Computed values

HSE12s run on (001)-oriented LaZrTe3 surface (#12), 9.4 Å film (remark: doubtful: it includes the strain energy of another functional's geometry) finished: specific surface energy = 0.2 J m⁻²
r2SCAN meta-GGA run on Ga3Al3P4As2 (P3m1), neutral As-on-Al antisite (site 1 of 3), 48-atom cell finished: mean outward NN displacement Δr around the defect = 0.143 Å, maximum host-atom displacement = 0.241 Å
HSE06 hybrid DFT run on In2Sn5 (Immm), (010) surface, 11.2 Å film (remark: doubtful) finished: electronic density of states near the Fermi level (within about 0.2 eV) = 0.412 states/eV per atom
HSE12s run on (110)-oriented HgSb2 surface (#141), 4.1 Å film finished: calculated smallest valence-to-conduction band gap at the same k-point = 1.057 eV
r2SCAN+rVV10 run on (100)-oriented CaRh2Al2 surface (#127), 7.4 Å film (remark: doubtful: it includes the strain energy of another functional's geometry) finished: specific surface energy = 2.1 J m⁻²
r2SCAN meta-GGA run on (001)-oriented PtAgO2 surface (#10), 8.4 Å film finished: calculated energy band gap = 0.0 eV
AM05 run on TiV2NbO8 (#6) finished: magnetic moment per atom = 0.2 μB/atom
HISS run on AgCu5 (Amm2), (010) surface, 6.6 Å film finished: electron work function = 4.2 eV